{"formula": "Ag3Cd", "sg": "Pm-3m", "xc": "HSE06", "theoretical band gap Eg [eV]": 0.0}
{"formula": "tetragonal CsSnCl3", "sg": "#140", "xc": "SCAN+rVV10", "ΔHf [eV per atom]": -1.7}